{"formula": "SrCaZn2Ga2", "sg": "P-3m1", "xc": "r²SCAN", "absorption of a small sphere in water (400 to 700 nm) [μm²/μm³]": 22, "absorption of a small sphere in water (700 to 1350 nm) [μm²/μm³]": 4.7}
{"formula": "C6H7N3", "sg": "P21/c", "xc": "r²SCAN+rVV10", "mean electron mass [electron masses]": 2.20}
{"formula": "ZrSb", "sg": "P213", "xc": "r²SCAN", "colour CIELAB (L*)": 74, "colour CIELAB (a*)": -1, "colour CIELAB (b*)": 3, "colour CIELAB (C*)": 4}
{"formula": "CuCr4O12", "sg": "C2", "xc": "r²SCAN+U", "log moment slope with log volume": -0.48, "hydrostatic bulk modulus [GPa]": 33.2}
{"formula": "MgTi", "sg": "P4/nmm", "xc": "r²SCAN", "mean Bader charge (Mg) [e]": 0.78}
{"formula": "Ba3AuO", "sg": "C2/m", "xc": "r²SCAN+rVV10", "permittivity at 633 nm (ε1)": -2.0, "permittivity at 633 nm (ε2)": 7.8}
{"formula": "TiWAs4", "sg": "Cm", "xc": "r²SCAN", "interband ε2 (3 eV)": 20, "interband ε2 (5 eV)": 16}
{"formula": "Ca3Ga2Ge2", "sg": "Immm", "xc": "r²SCAN", "electrons per atom (filled shells, Ga 4s)": 1.1, "band centre from the Fermi level (filled shells, Ga 4s) [eV]": -7.13, "electrons per atom (filled shells, Ga 4p)": 2.6, "band centre from the Fermi level (filled shells, Ga 4p) [eV]": -3.07, "electrons per atom (filled shells, Ge 4s)": 1.5, "band centre from the Fermi level (filled shells, Ge 4s) [eV]": -8.52}